Simulation summary

formula  symmetry  system  method  CBM depth below vacuum [eV]
Hg2ZnSe3  P3m1  (11-20) surface, 4.2 Å film  PBEsol  4.0